ordered Hf0.5Zr0.5O2 in Pc, W at the Hf position, polar orthorhombic phase, Hf and Zr in alternate (001) planes, charge +1, spin 1/2, about C1 symmetry, nucleus: Zr with 7 O at 2.03 to 2.28 Å, 3.49 Å from the atom with the most spin by HSE06 (remark: hardly checked against measurements for such a metal; the isotropic part is numerically unsure by about 3 MHz; the isotropic part lacks core polarization) → zirconium-91 principal hyperfine coupling (smallest in magnitude) -7.62 MHz, zirconium-91 principal hyperfine coupling (intermediate in magnitude) -8.31 MHz, ⁹¹Zr principal hyperfine coupling constant of largest magnitude -9.08 MHz